Computed values

monoclinic VTiMnS₄(010) surface (space group Cm, #8), 4.9 Å thick | PBEsol+DMFT | long-time d-shell moment in the paramagnet (maximum over sites): 2.753 μB | max. d-shell μ_inst: 3.090 μB
rhombohedral Co₃IrSc₂ (space group R3̄m, #166), Sc_{Ir}× defect, 24-atom supercell, elemental reference states | HSE06 (remark: doubtful: it includes the strain energy of another functional's geometry) | formation energy E_f: 2.3 eV